Calculated properties

Within r2SCAN, TaNbAl6 (P4/mmm) is found to have an absorption cross section per unit volume of a small sphere in water from 400 to 700 nm of 5.9 μm²/μm³ and an absorption cross section per unit volume of a small sphere in water from 700 to 1350 nm of 1.7 μm²/μm³.